* Ag2Te [Pnma, No. 62], temperature: 600: PET-OMat, anharmonic (SCPH), on a structure that the potential relaxed and DFT didn't lowest static mode wavenumber in the superlattice at 600 K from SCPH using a machine-learned force field -5 cm^-1, static-limit frequency of the lowest-lying mode that doubles the unit cell, from SCPH at 600 K with a machine-learned force field 5 cm^-1, lowest static optical phonon frequency at Γ (SCPH, ML potential, 600 K) -5 cm^-1, σ^A(600 K) from SCPH using an ML potential 0.69, mean atomic volume at 600 K by SCPH with a machine-learned force field (MLFF) 26.61 Å3/atom, F_vib(600 K, SCPH, MLIP) -297.4 meV per atom
* ordered KHg0.5Cd0.5Sb [P-4m2, No. 115], temperature: 600: PET-MAD, anharmonic (SCPH), on a structure that the potential relaxed and DFT didn't lowest static mode wavenumber in the superlattice at 600 K from SCPH using a machine-learned force field 16 cm^-1, static-limit frequency of the lowest-lying mode that doubles the unit cell, from SCPH at 600 K with a machine-learned force field 16 cm^-1, lowest static optical phonon frequency at Γ (SCPH, ML potential, 600 K) 39 cm^-1, static ω(Γ) of the lowest optical mode, if IR-active, at T = 600 K (SCPH, MLIP) 39 cm^-1, lattice anharmonicity σ for thermal plus zero-point displacements at 600 K by SCPH with a machine-learning force field 0.51, mean atomic volume at 600 K by SCPH with a machine-learned force field (MLFF) 34.05 Å3/atom
* NaAuTe [P63/mmc], temperature: 600: PET-OMAD, anharmonic (SCPH), on a structure that the potential relaxed and DFT didn't lowest static mode wavenumber in the superlattice at 600 K from SCPH using a machine-learned force field 15 cm^-1, static-limit frequency of the lowest-lying mode that doubles the unit cell, from SCPH at 600 K with a machine-learned force field 15 cm^-1, lowest static optical phonon frequency at Γ (SCPH, ML potential, 600 K) 23 cm^-1, σ^A(600 K) from SCPH using an ML potential 0.50, mean atomic volume at 600 K by SCPH with a machine-learned force field (MLFF) 27.53 Å3/atom, F_vib(600 K, SCPH, MLIP) -260.2 meV per atom